Compound; Case; Method; Remark; d(Ru–N) at the transition state for the bond being cleaved [Å]; Imaginary frequency of the transition state (magnitude, rigid slab) [1/cm]; net QTAIM charge on the adsorbate in the transition state [e]; ZPE(TS) − ZPE(reactant state) [eV]
reaction Ru(Me-amd)2(CO)2* → Ru(Me-amd)(CO)2* + Me-amd* on Al-terminated RuAl(100) precovered with 1.9 Me-amd per nm²; 1.61 nm² cell, Me-amd: N,N'-dimethylacetamidinate; rev-vdW-DF2; DFT didn't follow the whole path; 2.11; 77; -2.25; -0.02